DFT results

Crystal, Case, Method, Remark, Result
rock salt GaN with Be on 4.17% of the cation sites and Sn on 4.17% of the cation sites, "stress-free, one quasi-random Ga44Be2Sn2N48 cell", HSE06 on r²SCAN+rVV10 geometries, this method missed its lab check, calculated band gap (counting any defect levels) 1.94 eV
NaCl-type ZnO with 4 Be substituted for Zn per 16 formula units, "single SQS, zero stress, space group P1", DFT (PBEsol), not checked against measurements; the rock-salt cell is probably only metastable; the rock-salt cell is far from its ideal form; functionals give different forms of the rock-salt cell, calculated band gap 1.14 eV
"(Ca, Hf)-codoped w-AlN with Ca on 8.33% and Hf on 8.33% of cation sites", "(0001) film, +3% biaxial strain, one Al₄₀Ca₄Hf₄N₄₈ SQS, lowest-barrier unconstrained switching path found, 48 f.u.", HSE06 on r²SCAN+rVV10 geometries, -, calculated band gap (at the transition state) 3.82 eV
anatase polymorph of TiO₂ with substitution of 1 Ti by P and 1 O by N in every 16 formula units, "stress-free P1 structure, lowest-energy arrangement identified", HSE06 on r²SCAN+rVV10 geometries, not checked against measurements, calculated band gap 3.41 eV
antipolar orthorhombic (Pbca) Hf0.5Zr0.5O2 with Mg on 6.25% of the cation sites and compensating vacancies on 3.12% of the O sites, "clamped to the polar phase's (111) plane at 0% biaxial strain, in its own lowest orientation, one quasi-random Hf15Zr15Mg2O62 cell", DFT (PBEsol), not checked against measurements, calculated band gap (counting any defect levels) 3.74 eV
polar orthorhombic ZrO₂ (space group 29) with cation-site Al at 12.5% and compensating O vacancies on 3.12% of the O sublattice, "(001) film, biaxial strain ε = +2%, one quasi-random cation arrangement in a Zr₂₈Al₄O₆₂ cell", HSE06 on r²SCAN+rVV10 geometries, not checked against measurements; the polar phase is strongly distorted; a more distorted form of the stress-free polar phase is lower, calculated band gap (counting any defect levels) 5.23 eV
"Al- and H-doped o-Hf₀.₅Zr₀.₅O₂ (Pca2₁), Al on 6.25% of cation sites and H on 3.12% of anion sites", "stress-free, Hf₁₅Zr₁₅Al₂O₆₂H₂ SQS supercell, one configuration", hybrid DFT (HSE06), not checked against measurements, calculated band gap (counting any defect levels) 5.54 eV
zinc blende Zn0.67Mg0.33O with Se on 8.33% of the anion sites, "stress-free, one quasi-random Zn32Mg16O44Se4 cell", DFT-LDA, the same calculation in HSE06 missed its lab check, calculated band gap (counting any defect levels) 0.68 eV
perovskite-type BaTiO₃/BaSnO₃ superlattice with (111) interfaces, "R3̄m symmetry, alternating blocks of 2 and 2 cation planes, mechanically free", HSE06 on r²SCAN+rVV10 geometries, not checked against measurements; its symmetry isn't settled, calculated band gap 4.05 eV
"sheet of NbOI₂-type TaOClBr, Cl side up and Br side down", "polar input structure, geometry optimized", r²SCAN+rVV10, not checked against measurements; it has no polar well, calculated band gap 1.20 eV
antiparallel bilayer of WGe2N4 in AbBcBbA BaAcAaB stacking, "stacking notation starts at the bottom, capitals mark anions", HSE06 on r²SCAN+rVV10 geometries, not checked against measurements, calculated band gap 1.65 eV
nonpolar orthorhombic Pbcn polymorph of Hf₀.₇₅Zr₀.₂₅O₂ at an Ga cation fraction of 12.5% and a compensating O-vacancy site fraction of 3.12%, "stress-free, Hf₂₁Zr₇Ga₄O₆₂ SQS supercell, one configuration", r²SCAN+rVV10, not checked against measurements, calculated band gap (counting any defect levels) 4.21 eV
rock salt AlN with Be on 4.17% of the cation sites and Sn on 4.17% of the cation sites, "stress-free, one quasi-random Al44Be2Sn2N48 cell", DFT (r2SCAN), the same calculation in HSE06 missed its lab check, calculated band gap (counting any defect levels) 4.35 eV
"(Sr, Ge)-codoped w-AlN with Sr on 4.17% and Ge on 4.17% of cation sites", "unstressed, one Al₄₄Sr₂Ge₂N₄₈ SQS, uniform polarity inversion across the flat-layer hexagonal state", HSE06 on r²SCAN+rVV10 geometries, -, calculated band gap (at the transition state) 3.63 eV
"SrHfO₃ (perovskite, 8 f.u.) with Er-for-Hf substitution (×2) and O vacancy (×1)", "lowest in energy of the configurations tested, no applied stress, space group Pm", HSE06 on r²SCAN+rVV10 geometries, not checked against measurements; 4f levels left out, calculated band gap 4.23 eV
bilayer of GaSe-type In2SSe (S-In-In-Se from the bottom) in AbbA CaaC stacking, "stacking notation starts at the bottom, capitals mark anions", HSE06 on r²SCAN+rVV10 geometries, not checked against measurements, calculated band gap 2.04 eV
Cd-doped wurtzite ZnO with Cd on 8.33% of cation sites, "(0001) film, biaxial strain ε = +3%, one quasi-random cation arrangement in a Zn₄₄Cd₄O₄₈ cell", HSE06 on r²SCAN+rVV10 geometries, this method missed its lab check, calculated band gap (counting any defect levels) 2.37 eV
Ruddlesden-Popper-type Sr₄Ti₃O₁₀ with barium substituting for 2 of the strontium atoms in 2 formula units, "minimum-energy configuration among those examined, no residual stress, sp. gr. Cm", DD-PBE0 on r²SCAN+rVV10 geometries, not checked against measurements, calculated band gap 3.35 eV
"AlN:Hf with compensating cation vacancies, layered hexagonal with the layers fixed flat, cation-site fractions 6.25% Hf and 2.08% vacant", "on a wurtzite-phase (0001) template at -3% epitaxial strain, single quasirandom Al₄₄Hf₃N₄₈ supercell", HSE06 on r²SCAN+rVV10 geometries, this method missed its lab check, calculated band gap (counting any defect levels) 4.04 eV
polar orthorhombic (Pca21) Hf0.5Zr0.5O2, "(101) film at -3% biaxial strain, one quasi-random Hf16Zr16O64 cell, uniform polarization reversal with the polar and spacer layers swapping roles", HSE06 on r²SCAN+rVV10 geometries, -, calculated band gap (at the transition state) 5.89 eV
monoclinic (P21/c) HfO2 with Ho on 18.8% of the cation sites and compensating vacancies on 4.69% of the O sites, "stress-free, one quasi-random Hf26Ho6O61 cell", r²SCAN+rVV10, not checked against measurements; 4f levels left out, calculated band gap (counting any defect levels) 4.26 eV
"monoclinic ZrO₂ (P21/c) alloyed with Sc and W at 12.5% and 6.25% of the metal sites, respectively", "stress-free, Zr₂₆Sc₄W₂O₆₄ SQS supercell, one configuration", hybrid DFT (HSE06), not checked against measurements, calculated band gap (counting any defect levels) 3.91 eV
"tetragonal (P42/nmc) HfO₂:N,F with anion-site concentrations of 3.12% N and 3.12% F", "Hf₃₂O₆₀N₂F₂ supercell, cell shape and volume relaxed to zero stress", HSE06 on r²SCAN+rVV10 geometries, "not checked against measurements; the tetragonal cell is distorted, and is tetragonal only on average", calculated band gap (counting any defect levels) 5.55 eV
Hf₀.₅Zr₀.₅O₂ in the tetragonal P42/nmc structure with Y replacing 6.25% of the cations and H replacing 3.12% of the anions, "stress-free, Hf₁₅Zr₁₅Y₂O₆₂H₂ SQS supercell, one configuration", hybrid DFT (HSE06), not checked against measurements, calculated band gap (counting any defect levels) 5.51 eV
bilayer of H-MoSeTe (Te-Mo-Se from the bottom) on H-MoSeTe (Se-Mo-Te from the bottom) in AbA BaB stacking, "stacking notation starts at the bottom, capitals mark anions", HSE06 on r²SCAN+rVV10 geometries, not checked against measurements, calculated band gap 1.56 eV
"SrZrO₃ (perovskite, 8 f.u.) with Na-for-Sr substitution (×2) and O vacancy (×1)", "lowest in energy of the configurations tested, no applied stress, space group Pm", DD-PBE0 on r²SCAN+rVV10 geometries, not checked against measurements, calculated band gap 4.87 eV
a bilayer of α-In2Se3-type Al2Se3 (fourfold side up) on α-In2Se3-type Al2Se3 (fourfold side down) in AbBcA BcAaB stacking, "sites lettered from the bottom, anions in capitals", optB86b-vdW, not checked against measurements, calculated band gap 1.58 eV
"yttrium-doped HfO₂, monoclinic P21/c polymorph, 12.5% cation-site substitution, 3.12% of O sites vacant as compensation", "epitaxially strained to the (001) plane of the polar phase at +2% biaxial strain, in its own lowest-energy orientation, single Hf₂₈Y₄O₆₂ SQS", DFT (r2SCAN), not checked against measurements, calculated band gap (counting any defect levels) 4.22 eV
polar orthorhombic Hf₀.₅Zr₀.₅O₂ (space group 29) with cation-site Lu at 6.25% and compensating O vacancies on 1.56% of the O sublattice, "(111) film, 0% biaxial strain, one Hf₁₅Zr₁₅Lu₂O₆₃ SQS, lowest-barrier unconstrained switching path found, 32 f.u.", HSE06 on r²SCAN+rVV10 geometries, -, calculated band gap (at the transition state) 5.42 eV
bilayer of GaSe-type Ga2SSe (Se-Ga-Ga-S from the bottom) on PtSe2 in AbC BaaB stacking, "site order bottom to top, uppercase = anion, coherently strained layers", rev-vdW-DF2 with spin-orbit coupling, not checked against measurements, calculated band gap 1.05 eV
single-layer HfS₂ stacked on polar single-layer CuGaP₂Se₆, "√3×√3 supercell stacked on 1×1 with a 30° rotation, lattice mismatch taken up by the polar layer, whose dipole points towards the HfS₂ on its side with Cu", HSE06 on r²SCAN+rVV10 geometries, not checked against measurements, calculated band gap 1.10 eV
polar monolayer CuBiP₂S₆ carrying a H-MoTe₂ monolayer on top, "√3×√3 on 1×1 cells, rotated by 30°, the polar layer strained to fit, the polar layer's dipole towards H-MoTe2, which lies on its side with the Cu", rev-vdW-DF2, not checked against measurements, calculated band gap 1.15 eV